Calculations on HfGeO4 (P-421m) with MACE-MPA-0+D3(BJ) (machine-learned potential) yield a softest optical mode frequency at q = 0 (negative if unstable) of 103.1 cm^-1.
With PET-OMat-S (machine-learned potential), we obtain for ordered GaP0.25As0.5Sb0.25 (Amm2) a shear modulus (VRH average) of 35.92 GPa and an aggregate Young's modulus Y (VRH) of 89.01 GPa.
With DFT-PBE, we obtain for SrPbTi2O6 (P4/mmm) an a-axis lattice constant of 3.950 angstrom, a c-axis length of 7.908 angstrom, a crystallographic density Dx of 6.547 g/cm3, a mean nearest-neighbour distance of 2.134 angstrom, a shortest Ti nearest-neighbour distance of 1.962 angstrom and a longest Ti–neighbour distance in the first coordination sphere of 1.992 angstrom.
With DFT-PBE, we obtain for rhombohedral BiFeO3 (R3c) (-4.5% biaxial strain in the (0001) plane) (remark: not the ground state) a lattice strain Δd/d0 of the (0001) planes of 3.087 %.